DFT results

compound, case, functional, remark, C_Q(¹¹⁵In) [MHz], quadrupole asymmetry parameter η
a-InGaZnO₄ cooled at a rate of 270 × 10¹² K/s, "In atom (bonded to 5 O; 2.66 Å from the defect) at interstitial H (charge +1; as a hydroxyl; nearest metals Zn at 2.5 Å, Zn at 2.5 Å, In at 2.7 Å, Ga at 3.0 Å and Ga at 3.0 Å)", DFT (r2SCAN), "such values missed their lab check, which had only other elements; a learned potential made the glass", 192, 0.88